{"compound": "Ti8CN7", "space_group": "Cmmm", "method": "DFT (PBE)", "density of states within about 0.4 eV of the Fermi level [states/eV per atom]": 0.401}
{"compound": "MnNi3O4", "space_group": "P2/m", "system": "+1% biaxial strain in the (001) plane", "method": "DFT (PBEsol)", "density of states within about 0.4 eV of the Fermi level [states/eV per atom]": 0.414, "energy relative to the unstrained cell [meV/atom]": 1.750, "mean in-plane stress, positive in tension [GPa]": 3.109}
{"compound": "Sc2OSeTe", "space_group": "R3m", "method": "DFT (PBE)", "density of states within about 0.4 eV of the Fermi level [states/eV per atom]": 0.157}
{"compound": "NbW2MoSe8", "space_group": "Pmm2", "system": "+2% uniaxial strain along [001], other dimensions held", "method": "DFT-LDA", "remark": "doubtful: the average over energy may be far from the value at the Fermi level itself, and can even change the other way", "density of states within about 0.4 eV of the Fermi level [states/eV per atom]": 0.269}
{"compound": "TaWSe2Te2", "space_group": "P3m1", "system": "+1.5% biaxial strain in the (0001) plane", "method": "DFT (PBEsol)", "remark": "doubtful", "density of states within about 0.4 eV of the Fermi level [states/eV per atom]": 0.438}
{"compound": "TaNb4VN6", "space_group": "P4/mmm", "method": "WC", "density of states within about 0.4 eV of the Fermi level [states/eV per atom]": 0.511, "spin polarisation near the Fermi level [%]": 8.37, "largest spin moment on one atom [μB]": 1.047}
{"compound": "Sc8P3I3", "space_group": "C2/m", "method": "DFT (PBE)", "density of states within about 0.4 eV of the Fermi level [states/eV per atom]": 0.818, "shear modulus (Hill average) [GPa]": 24.22, "Young's modulus (Hill average) [GPa]": 62.20}
{"compound": "HfZr2NbO8", "space_group": "P-4m2", "system": "+0.75% biaxial strain in the (001) plane", "method": "DFT-LDA", "remark": "doubtful: the average over energy may be far from the value at the Fermi level itself, and can even change the other way", "density of states within about 0.4 eV of the Fermi level [states/eV per atom]": 0.254}
{"compound": "HfZr4V2N7", "space_group": "Cm", "system": "+2% biaxial strain in the (001) plane, other dimensions held", "method": "DFT (PBEsol)", "density of states within about 0.4 eV of the Fermi level [states/eV per atom]": 0.447, "energy relative to the unstrained cell [meV/atom]": 16.37, "mean in-plane stress, positive in tension [GPa]": 11.59}
{"compound": "Ti3VSi8", "space_group": "Amm2", "system": "-2.4% biaxial strain in the (001) plane", "method": "DFT (PBE)", "density of states within about 0.4 eV of the Fermi level [states/eV per atom]": 0.369}
{"compound": "MnSeTe", "space_group": "P21/c", "system": "-2.4% uniaxial strain along [001]", "method": "DFT (PBEsol)", "density of states within about 0.4 eV of the Fermi level [states/eV per atom]": 0.719, "spin polarisation near the Fermi level [%]": 5.85, "largest spin moment on one atom [μB]": 2.971, "uniaxial stress, positive in tension [GPa]": -4.169}
{"compound": "ordered Cd0.5Zn0.5O", "space_group": "P4mm", "method": "DFT-LDA", "remark": "doubtful", "density of states within about 0.4 eV of the Fermi level [states/eV per atom]": 0.099}